{"formula": "film of tetragonal BiOBr(001) on monoclinic Ta2O5(110)", "xc": "r2SCAN+rVV10", "work of separation per unit area [J m-2]": 0.307, "shortest distance across the interface [angstrom]": 2.89, "interface dipole potential step ΔV [eV]": -0.890}
{"formula": "Fm-3m Al(100) on Fm-3m LaN(100)", "xc": "r2SCAN+rVV10", "remark": "this method failed a lab check: work of separation", "work of separation per unit area [J m-2]": 1.53}
{"formula": "film of tetragonal CaO2(001) on rhombohedral MgAl2Se4(0001)", "xc": "r2SCAN+rVV10", "work of separation per unit area [J m-2]": 0.327, "shortest distance across the interface [angstrom]": 3.19, "interface dipole potential step ΔV [eV]": -0.0553}
{"formula": "film of cubic K3AuO(110) on tetragonal CuInSe2(101)", "xc": "r2SCAN+rVV10", "work of separation per unit area [J m-2]": 0.376, "shortest distance across the interface [angstrom]": 3.24, "interface dipole potential step ΔV [eV]": -2.82}
{"formula": "Fm-3m VH2(110) on Fddd TiSi2(001), fit 4", "xc": "r2SCAN+rVV10", "work of separation per unit area [J m-2]": 3.48, "shortest distance across the interface [angstrom]": 1.97, "Φ(VH2) − Φ(TiSi2) [eV]": 0.132}
{"formula": "film of cubic TiRu(111) on trigonal AgScSe2(10-10)", "xc": "r2SCAN+rVV10", "remark": "this method failed a lab check: work of separation", "work of separation per unit area [J m-2]": 2.53}
{"formula": "film of monoclinic Al2O3(100) on cubic SrO(100)", "xc": "r2SCAN+rVV10", "work of separation per unit area [J m-2]": 0.741, "shortest distance across the interface [angstrom]": 1.90, "interface dipole potential step ΔV [eV]": 2.23}
{"formula": "Fm-3m ZrO2(110) on Imma BaPbO3(121)", "xc": "r2SCAN+rVV10", "work of separation per unit area [J m-2]": 2.00, "shortest distance across the interface [angstrom]": 2.03, "interface dipole potential step ΔV [eV]": -0.637}
{"formula": "Ia-3 Dy2O3(110) on I4/mmm CsAuCl3(112)", "xc": "r2SCAN+rVV10", "work of separation per unit area [J m-2]": 0.411, "shortest distance across the interface [angstrom]": 2.77, "interface dipole potential step ΔV [eV]": -0.819}
{"formula": "film of trigonal SrZn2P2(10-11) on cubic SrTiO3(100)", "xc": "r2SCAN+rVV10", "work of separation per unit area [J m-2]": 1.21, "shortest distance across the interface [angstrom]": 2.32, "interface dipole potential step ΔV [eV]": -0.226}
{"formula": "Pm-3m LaZn(110) on Pm-3m NdHg(110)", "xc": "r2SCAN+rVV10", "work of separation per unit area [J m-2]": 1.99, "shortest distance across the interface [angstrom]": 3.23, "Φ(LaZn) − Φ(NdHg) [eV]": -0.250}
{"formula": "film of orthorhombic Fe3Al2Si4(001) on cubic TaN(100)", "xc": "r2SCAN+rVV10", "work of separation per unit area [J m-2]": 3.20, "shortest distance across the interface [angstrom]": 1.92, "Φ(Fe3Al2Si4) − Φ(TaN) [eV]": 0.915}